According to GW (G0W0@PBE), α-GeTe (R3m) (-2% biaxial strain in the (0001) plane) (remark: doubtful: the gap is so narrow that the bands may be crossed or inverted) has a computed bandgap of 0.08 eV. Experiment gives unstrained GeTe (R3m) an optical gap of 0.5 eV.
At the PBE level, the tin hafnium oxide SnHfO4 (I41md) shows a ρ_calc of 7.876 g/cm³, an average nearest-neighbor distance of 2.091 Å, a unit cell dimension a of 6.853 Å, a cell length c of 6.486 Å and an average of the 6 shortest interatomic distances from the Hf site of 2.095 Å.
At the PBE+U level, Sr3NiV2O9 (P-3m1) shows a net spin moment of 0.13 μB per atom.
According to PBE, a two-dimensional structure of WSeTe (under an in-plane biaxial strain of +1%) has an E_strained − E_unstrained of 2.092 meV atom⁻¹ and a mean in-plane stress (σxx + σyy)/2 (negative in compression) of 1.157 N/m.
According to LDA, rock-salt ZrN (Fm-3m) (+1.5% biaxial strain in the (001) plane) (remark: without LO-TO splitting) has a highest phonon wavenumber at q = 0 (without LO–TO splitting) of 526 1/cm.
At the PBE level, B1 chromium nitride ([111] axis strained uniaxially by -1%) (remark: not the ground state) shows a net spin moment of 1.24 μB per atom.
At the SCAN level, rock-salt GeS (Fm-3m) (at 10 GPa) shows a computed bandgap of 0.00 eV. Experiment gives GeS (B16, Pnma) at ambient pressure a band gap of 1.77 eV.
According to PBEsol, Ag2SnPbI6 (P4/m) has a cell volume per atom of 40.5 Å^3/atom.
According to PBEsol, InGa2P3 (P3m1) has a lowest q = 0 optical phonon frequency ν_opt (minus sign if imaginary) of 54.15 1/cm.
According to TPSS, CaCr2PAs (I4mm) has a computed bandgap of 0.00 eV.
At the PBE level, NbWS2Te2 (P3m1) shows a D(E) averaged from about 0.2 eV below to about 0.2 eV above EF of 0.630 states/eV per atom.
According to LDA, a two-dimensional structure of indium(III) telluride has a lowest q = 0 optical phonon frequency ν_opt (minus sign if imaginary) of -43.07 1/cm.
According to MACE-MPA-0 (machine-learned potential), the manganese cobalt phosphide Mn4CoP (P4/mcc) has a lowest q = 0 optical phonon frequency ν_opt (minus sign if imaginary) of 78.03 1/cm.
According to PBEsol, the Fe-Pt-Au compound Fe6PtAu (P4/mmm) ([110] axis strained uniaxially by -0.75%) has a unit cell dimension a of 3.682 Å, a cell length c of 7.424 Å, a ρ_calc of 12.00 g/cm³, an average nearest-neighbor distance of 2.595 Å, a minimum first-shell coordination distance d_min of Au of 2.595 Å and a longest center-to-vertex distance in the Au coordination polyhedron of 2.631 Å.
At the PET-OMat-S+D3(BJ) (machine-learned potential) level, the barium strontium hafnium oxide BaSrHf2O6 (P4/mmm) (-0.8% isotropic strain within the (110) plane) shows an E_strained − E_unstrained of 0.667 meV atom⁻¹ and a half-trace of the in-plane stress tensor (compression negative) of -2.678 GPa.
According to PBE+U, CaAgVO4 (Cmcm) has a largest local spin magnetic moment μ_spin of 0.000 μB.